Simulation summary

[DFT-r2SCAN] Ni2TeSe in No. 8: volume = 20.2 Å³ per atom
[DFT-r2SCAN] ZrV5Mo6 in No. 71: electrons per atom (filled shells, Zr 4d) = 3.3, band centre from the Fermi level (filled shells, Zr 4d) = -2.01 eV, electrons per atom (filled shells, V 3d) = 3.8, band centre from the Fermi level (filled shells, V 3d) = -1.55 eV, electrons per atom (filled shells, Mo 4d) = 5.4, band centre from the Fermi level (filled shells, Mo 4d) = -2.02 eV
[r2SCAN+rVV10 shifted to the HSE06 gap] MgInGaTe4 in I-4: calculated onset above band gap = 0.05 eV, onset of direct absorption at 10 per μm = 2.67 eV, direct absorption at 589 nm = 0.00 per μm, efficiency of an ideal solar cell 0.5 μm thick by direct absorption = 18.1 %
[r2SCAN+rVV10 shifted to the HSE06 gap] Pb3Se2S in No. 71: calculated onset above band gap = 0.20 eV, onset of direct absorption at 10 per μm = 1.81 eV, direct absorption at 589 nm = 20 per μm, efficiency of an ideal solar cell 0.5 μm thick by direct absorption = 21.3 %